DFT results

Crystal; Case; Method; Remark; Result
adsorbed HfBr4 on alpha-cristobalite SiO2(101), 4.9 single SiOH/nm²; coverage 0.61 × 10¹⁴ cm⁻², molecular state; rev-vdW-DF2//r2SCAN+rVV10; the same calculation in r2SCAN+rVV10 missed its lab check; E_ad (negative values indicate attraction to the surface) -0.84 eV
H2O adsorbed on bare zinc-blende ZnS(110); coverage 0.82 × 10¹⁴ cm⁻², molecular state; r2SCAN+rVV10; this method missed its lab check; E_ad (negative values indicate attraction to the surface) -0.98 eV
AlH(CH3)Br on Al-terminated gamma-TiAl(110); -; r2SCAN+rVV10//rev-vdW-DF2; "the same calculation in rev-vdW-DF2 missed its lab check; some starts fell apart, so it may be short-lived; the slab's lower magnetic state isn't used"; "adsorption energy, with more negative values meaning stronger binding -2.04 eV; formation energy (reference phases: Al(s), HBr(g), CH4(g), H2(g)) -1.98 eV"
NO adsorbed on Al-terminated RuAl(100); -; rev-vdW-DF2; this method missed its lab check; "adsorption energy, with more negative values meaning stronger binding -3.30 eV; formation energy w.r.t. NH3(g) + H2O(g) + H2(g) 0.92 eV"
atomic Cl on B-precovered Ru(0001) (23.6 B/nm²); A = 1.02 nm²; optB88-vdW//rev-vdW-DF2; "the same calculation in rev-vdW-DF2 missed its lab check on clean surfaces; the surface itself rearranges; the layer has a lower arrangement that the search missed; the search may have missed a lower arrangement of the layer"; "adsorption energy, with more negative values meaning stronger binding -3.38 eV; ΔE_ads relative to the clean surface (positive = weaker adsorption) 0.56 eV"
RuO4 adsorbed on fluorinated β-Ga2O3(010), with 2.9 terminal F and 8.7 bridging F per nm²; coverage 0.73 per nm², intact; ωB97M-V//r2SCAN+rVV10; "not checked against measurements; the surface is metastable, as it has a lower form"; E_ad (negative values indicate attraction to the surface) -1.06 eV
H2 on the (111) surface of iridium precovered with 23.3 boron atoms per nm²; A = 1.03 nm²; rev-vdW-DF2; "this method missed its lab check on clean surfaces; the search may have missed a lower arrangement of the layer"; "adsorption energy, with more negative values meaning stronger binding -0.09 eV; ΔE_ads relative to the clean surface (positive = weaker adsorption) -0.04 eV"
WF6 adsorbed on Si0.5Ge0.5(100)-(2×1), with one Cl on each dimer atom; coverage 0.82 per nm², intact; HSE06-D3//r2SCAN+rVV10; "not checked against measurements; one random arrangement of the alloy"; E_ad (negative values indicate attraction to the surface) -0.28 eV
InMe3 adsorbed on hydroxylated wurtzite ZnO(10-10), with 3.0 terminal OH, 3.0 bridging OH and 3.0 H2O per nm²; coverage 0.75 × 10¹⁴ cm⁻², molecular state; ωB97M-V//r2SCAN+rVV10; "not checked against measurements; a bond of the surface opens"; E_ad (negative values indicate attraction to the surface) -1.02 eV
Ta(NMe2)5 adsorbed on Si(100)-(2×1), with one NH2 and one H on each dimer, and every NH2 on the same side of the row; coverage 0.85 per nm², intact; HSE06-D3//r2SCAN+rVV10; not checked against measurements; E_ad (negative values indicate attraction to the surface) -0.77 eV
Si(OMe)4 adsorbed on hydroxylated α-Al2O3(0001), with 15.3 bridging OH per nm²; coverage 0.73 × 10¹⁴ cm⁻², molecular state; r2SCAN+rVV10; not checked against measurements; E_ad (negative values indicate attraction to the surface) -0.86 eV
CH3CH2CH2CH3 on the (111) surface of nickel; -; rev-vdW-DF2; this method missed its lab check; "adsorption energy, with more negative values meaning stronger binding -0.46 eV; formation energy relative to CH4(g) and H2(g) 1.49 eV"
CF2 on the fluorinated (111) surface of bixbyite Y2O3 carrying 3.1 bridging F atoms per nm²; coverage 0.52 × 10¹⁴ cm⁻², molecular state; HSE06-D3//r2SCAN+rVV10; "not checked against measurements; at best metastable, as a reacted form is lower in r2SCAN+rVV10"; E_ad (negative values indicate attraction to the surface) -2.25 eV
hexafluoroacetylacetone (enol) adsorbed on a free monolayer of MoS2, with one top S in 16 missing; coverage 0.72 × 10¹⁴ cm⁻², molecular state; RPBE-D3//r2SCAN+rVV10; not checked against measurements; E_ad (negative values indicate attraction to the surface) -0.48 eV
H2S adsorbed on hydroxylated anatase TiO2(001), with 4.7 terminal OH per nm²; coverage 0.78 per nm², intact; RPA+rSE@PBEsol//r2SCAN+rVV10; "not checked against measurements; the real surface's reconstruction is left out"; E_ad (negative values indicate attraction to the surface) -0.47 eV
HCl adsorbed on a free monolayer of h-BN; coverage 0.74 per nm², intact; RPA@PBEsol//r2SCAN+rVV10; not checked against measurements; E_ad (negative values indicate attraction to the surface) -0.11 eV